Simulation summary

With DFT (PBEsol), we obtain for Pb₂Sb₂O₄IBr (Pm, no. 6) a m_h* (harmonic average over directions) of 1.154 m₀, a highest zone-center phonon frequency of the computed cell of 547.9 cm-1 and an energy of mixing ΔE_mix (reference states: PbSbO₂I and PbSbO₂Br, both in space group P21/m) of 3.520 meV atom⁻¹.
Calculations on strontium indium lead chloride (SrIn₂PbCl₆) (R3, no. 146) with vdW-DF yield a m_h* (harmonic average over directions) of 3.382 m₀.
Calculations on Ga₂GeTe (I4̄2d, no. 122) with GLLB-SC yield a m_h* (harmonic average over directions) of 0.085 m₀.
Calculations on strontium indium iodide (SrIn₂I₄) (C2/m, no. 12) with r2SCAN meta-GGA yield a m_h* (harmonic average over directions) of 1.042 m₀.
Calculations on Rb₂TeBr₄I₂ (C2/m, no. 12) with v2-sregTM yield a m_h* (harmonic average over directions) of 1.190 m₀.
Calculations on strontium calcium tin oxide (SrCa₃Sn₂O₈) (Pm, no. 6) with r2SCAN meta-GGA (remark: doubtful) yield a m_h* (harmonic average over directions) of 2.516 m₀.
With DFT (PBEsol), we obtain for MgP2 (Pna21) a m_h* (harmonic average over directions) of 0.789 m₀, a G_H of 21.49 GPa, a VRH Young's modulus of 57.23 GPa, a Poisson's ratio (Hill) of 0.331 and a polycrystalline longitudinal sound velocity of 6.392 km/s.
With DFT (PBEsol), we obtain for magnesium zinc cadmium selenide (MgZnCdSe₃) (P2₁, no. 4) a m_h* (harmonic average over directions) of 0.375 m₀, a G_H of 17.95 GPa, a VRH Young's modulus of 48.49 GPa, a highest zone-center phonon frequency of the computed cell of 276.4 cm-1, an energy of mixing ΔE_mix (reference states: MgZn₂Se₃ and MgCd₂Se₃, both in space group Cmc21) of 0.729 meV atom⁻¹ and a Poisson's ratio (Hill) of 0.350.
Calculations on Rb2Na2HgAs2 (R-3m) with mBEEF (remark: doubtful) yield a m_h* (harmonic average over directions) of 1.212 m₀.
With DFT (PBEsol), we obtain for calcium mercury fluoride (CaHgF₄) (P4/mmm, no. 123) (1/1 superlattice) (remark: doubtful) a m_h* (harmonic average over directions) of 4.734 m₀.
Calculations on HfTiSi2C4 (P3m1) with DFT (PBEsol) yield a m_h* (harmonic average over directions) of 1.887 m₀.
Calculations on lithium indium sulfide (LiInS₂) (P3m1, no. 156) with SOGGA (remark: doubtful) yield a m_h* (harmonic average over directions) of 0.641 m₀.
With TASK, we obtain for CdAl₄As₄Se (R3m, no. 160) a m_h* (harmonic average over directions) of 0.369 m₀.
Calculations on calcium magnesium selenide (CaMgSe₂) (P4/mmm, no. 123) with vdW-DF-cx yield a m_h* (harmonic average over directions) of 0.331 m₀.
Calculations on scandium vanadium oxide (ScVO₄) (C2/m, no. 12) with DFT (PBEsol) (remark: doubtful: two programs disagree under PBEsol) yield a m_h* (harmonic average over directions) of 2.825 m₀.
Calculations on Al5P4As (I-4m2) with DFT (PBEsol) yield a m_h* (harmonic average over directions) of 0.342 m₀, a G_H of 44.38 GPa, a VRH Young's modulus of 113.2 GPa, an elastic stiffness constant C11 of 152.2 GPa and an elastic stiffness constant C12 of 35.82 GPa.
Calculations on Zn2In3GaO8 (R-3m) with r2SCAN+D4 (remark: doubtful) yield a m_h* (harmonic average over directions) of 1.475 m₀.
Calculations on Al2Se5 (I4/m) with DFT (PBEsol) (remark: doubtful) yield a m_h* (harmonic average over directions) of 0.693 m₀.
Calculations on Ba₂H₂BrCl₃ (Pm, no. 6) with N12 (remark: doubtful) yield a m_h* (harmonic average over directions) of 1.646 m₀.
Calculations on BaAl₂S₂Se₂ (Cccm, no. 66) with HSE12s yield a m_h* (harmonic average over directions) of 0.715 m₀, a G_H of 18.79 GPa, a VRH Young's modulus of 47.19 GPa, a Poisson's ratio (Hill) of 0.256, a polycrystalline longitudinal sound velocity of 4.010 km/s and a polycrystalline shear wave velocity of 2.296 km/s.
Calculations on Sr₂HgO₂Cl₂ (C2/m, no. 12) with DFT (PBEsol) (remark: doubtful: two programs disagree under PBEsol) yield a m_h* (harmonic average over directions) of 3.659 m₀.
With rMGGAC, we obtain for KAlS2 (I-4m2) a m_h* (harmonic average over directions) of 1.222 m₀.
Calculations on CaAgI₂Br (C2, no. 5) with r2SCAN meta-GGA yield a m_h* (harmonic average over directions) of 1.231 m₀.
With rSCAN, we obtain for Cu₂Al₂S₂TeSe (P1, no. 1) a m_h* (harmonic average over directions) of 0.483 m₀.